{"compound": "ilmenite NiO3Ti", "space_group": "R-3, no. 148", "system": "-1.5% strain along [0001], no Poisson relaxation", "method": "PBEsol+DMFT", "remark": "not the ground state", "largest lasting moment of a d shell in the paramagnet [μB]": 1.849, "largest instantaneous moment of a d shell [μB]": 1.894}
{"compound": "half-Heusler PdSbSc", "system": "biaxially strained by +1% in the (001) plane", "method": "PBEsol+DMFT", "largest lasting moment of a d shell in the paramagnet [μB]": 0.000, "largest instantaneous moment of a d shell [μB]": 0.733}
{"compound": "Co2GeTi", "space_group": "Fm-3m, no. 225", "method": "PBEsol+DMFT", "largest lasting moment of a d shell in the paramagnet [μB]": 0.491, "largest instantaneous moment of a d shell [μB]": 1.435, "mass enhancement of the quasiparticles": 1.887}
{"compound": "Rh2IrSb", "space_group": "I4/mmm", "method": "PBEsol+DMFT", "largest lasting moment of a d shell in the paramagnet [μB]": 0.139, "largest instantaneous moment of a d shell [μB]": 1.210, "mass enhancement of the quasiparticles": 1.121}
{"compound": "ErFe2Si2", "space_group": "I4/mmm, no. 139", "system": "biaxially strained by -1% in the (001) plane", "method": "PBEsol+DMFT", "largest lasting moment of a d shell in the paramagnet [μB]": 0.444, "largest instantaneous moment of a d shell [μB]": 1.735, "mass enhancement of the quasiparticles": 1.492}
{"compound": "OTi3", "space_group": "R-3c, no. 167", "method": "PBEsol+DMFT", "largest lasting moment of a d shell in the paramagnet [μB]": 0.128, "largest instantaneous moment of a d shell [μB]": 1.623, "mass enhancement of the quasiparticles": 1.246}
{"compound": "GaPt2SrTi", "space_group": "I-4m2, no. 119", "system": "biaxially strained by -1.5% in the (001) plane", "method": "PBEsol+DMFT", "largest lasting moment of a d shell in the paramagnet [μB]": 0.296, "largest instantaneous moment of a d shell [μB]": 1.623, "mass enhancement of the quasiparticles": 1.148}
{"compound": "Mg3RuZr2", "space_group": "P4/mmm, no. 123", "method": "PBEsol+DMFT", "largest lasting moment of a d shell in the paramagnet [μB]": 0.087, "largest instantaneous moment of a d shell [μB]": 1.485, "mass enhancement of the quasiparticles": 1.023}
{"compound": "AlCoNbNi", "space_group": "F-43m, no. 216", "system": "ε_[111] = -1%, uniaxial", "method": "PBEsol+DMFT", "largest lasting moment of a d shell in the paramagnet [μB]": 0.462, "largest instantaneous moment of a d shell [μB]": 1.720, "mass enhancement of the quasiparticles": 1.552}
{"compound": "Hf2NiZr", "space_group": "P4/mmm, no. 123", "method": "PBEsol+DMFT", "largest lasting moment of a d shell in the paramagnet [μB]": 0.079, "largest instantaneous moment of a d shell [μB]": 1.041, "mass enhancement of the quasiparticles": 1.078}
{"compound": "Al5Ru", "space_group": "I4/mcm, no. 140", "method": "PBEsol+DMFT", "largest lasting moment of a d shell in the paramagnet [μB]": 0.062, "largest instantaneous moment of a d shell [μB]": 1.353, "mass enhancement of the quasiparticles": 1.029}
{"compound": "Bi2LaMgNi2", "space_group": "P-3m1, no. 164", "method": "PBEsol+DMFT", "largest lasting moment of a d shell in the paramagnet [μB]": 0.067, "largest instantaneous moment of a d shell [μB]": 0.898, "mass enhancement of the quasiparticles": 1.221}
{"compound": "CdCo3O4", "space_group": "R3m, no. 160", "method": "PBEsol+DMFT", "remark": "not the ground state", "largest lasting moment of a d shell in the paramagnet [μB]": 2.857, "largest instantaneous moment of a d shell [μB]": 2.882}
{"compound": "AlN2Ta2Ti", "space_group": "P4/nmm, no. 129", "method": "PBEsol+DMFT", "largest lasting moment of a d shell in the paramagnet [μB]": 0.246, "largest instantaneous moment of a d shell [μB]": 1.603, "mass enhancement of the quasiparticles": 1.140}
{"compound": "Cl6MoNa", "space_group": "R-3, no. 148", "method": "PBEsol+DMFT", "largest lasting moment of a d shell in the paramagnet [μB]": 0.918, "largest instantaneous moment of a d shell [μB]": 1.819, "mass enhancement of the quasiparticles": 1.769}
{"compound": "Ag7Ni", "space_group": "Fm-3m, no. 225", "method": "PBEsol+DMFT", "largest lasting moment of a d shell in the paramagnet [μB]": 0.457, "largest instantaneous moment of a d shell [μB]": 0.987, "mass enhancement of the quasiparticles": 1.787}
{"compound": "HfMnO3", "space_group": "R-3, no. 148", "method": "PBEsol+DMFT", "largest lasting moment of a d shell in the paramagnet [μB]": 4.846, "largest instantaneous moment of a d shell [μB]": 4.862}
{"compound": "HgMg2MnTe4", "space_group": "P3m1, no. 156", "system": "fixed Mg2CdHgTe4 cell", "method": "PBEsol+DMFT", "largest lasting moment of a d shell in the paramagnet [μB]": 4.839, "largest instantaneous moment of a d shell [μB]": 4.856}
{"compound": "BeMn3Se4", "space_group": "Cm, no. 8", "method": "PBEsol+DMFT", "largest lasting moment of a d shell in the paramagnet [μB]": 4.737, "largest instantaneous moment of a d shell [μB]": 4.764}
{"compound": "Al4CuTi", "space_group": "P3m1, no. 156", "method": "PBEsol+DMFT", "largest lasting moment of a d shell in the paramagnet [μB]": 0.229, "largest instantaneous moment of a d shell [μB]": 1.669, "mass enhancement of the quasiparticles": 1.115}
{"compound": "ZrTi2O", "space_group": "Cmmm", "method": "PBEsol+DMFT", "largest lasting moment of a d shell in the paramagnet [μB]": 0.101, "largest instantaneous moment of a d shell [μB]": 1.595, "mass enhancement of the quasiparticles": 1.144}
{"compound": "Mg3CuS3Se", "space_group": "Cm", "method": "PBEsol+DMFT", "largest lasting moment of a d shell in the paramagnet [μB]": 0.085, "largest instantaneous moment of a d shell [μB]": 0.523, "mass enhancement of the quasiparticles": 1.065}
{"compound": "MoSe3TeW", "space_group": "P3m1, no. 156", "method": "PBEsol+DMFT", "largest lasting moment of a d shell in the paramagnet [μB]": 0.000, "largest instantaneous moment of a d shell [μB]": 1.767}
{"compound": "Ca2MnO3", "space_group": "Immm, no. 71", "system": "fixed Ca2CuO3 cell", "method": "PBEsol+DMFT", "largest lasting moment of a d shell in the paramagnet [μB]": 4.094, "largest instantaneous moment of a d shell [μB]": 4.201}
{"compound": "Mg2Sc3TiC2Sn2", "space_group": "Fmmm", "method": "PBEsol+DMFT", "largest lasting moment of a d shell in the paramagnet [μB]": 0.291, "largest instantaneous moment of a d shell [μB]": 1.602, "mass enhancement of the quasiparticles": 1.172}
{"compound": "Hf2InPd", "space_group": "P4/mmm, no. 123", "method": "PBEsol+DMFT", "largest lasting moment of a d shell in the paramagnet [μB]": 0.017, "largest instantaneous moment of a d shell [μB]": 0.821, "mass enhancement of the quasiparticles": 1.006}
{"compound": "P2Pd2Zr", "space_group": "P-3m1, no. 164", "method": "PBEsol+DMFT", "largest lasting moment of a d shell in the paramagnet [μB]": 0.024, "largest instantaneous moment of a d shell [μB]": 0.805, "mass enhancement of the quasiparticles": 1.028}
{"compound": "AlB2-type B2Ti", "system": "ε_[11-20] = -0.75%, uniaxial", "method": "PBEsol+DMFT", "largest lasting moment of a d shell in the paramagnet [μB]": 0.000, "largest instantaneous moment of a d shell [μB]": 1.552, "mass enhancement of the quasiparticles": 1.085}
{"compound": "Fe2Ni", "space_group": "C2/m, no. 12", "method": "PBEsol+DMFT", "largest lasting moment of a d shell in the paramagnet [μB]": 2.003, "largest instantaneous moment of a d shell [μB]": 2.457}
{"compound": "FeMnSe2", "space_group": "P-4m2, no. 115", "system": "fixed MnFeS2 cell", "method": "PBEsol+DMFT", "largest lasting moment of a d shell in the paramagnet [μB]": 4.077, "largest instantaneous moment of a d shell [μB]": 4.205}
{"compound": "AlCo4GaSn2", "space_group": "Pmmm, no. 47", "method": "PBEsol+DMFT", "largest lasting moment of a d shell in the paramagnet [μB]": 0.371, "largest instantaneous moment of a d shell [μB]": 1.377, "mass enhancement of the quasiparticles": 1.718}
{"compound": "Ga2LaTi2", "space_group": "I4/mmm, no. 139", "system": "fixed LaSc2Ga2 cell", "method": "PBEsol+DMFT", "largest lasting moment of a d shell in the paramagnet [μB]": 0.661, "largest instantaneous moment of a d shell [μB]": 1.748, "mass enhancement of the quasiparticles": 1.544}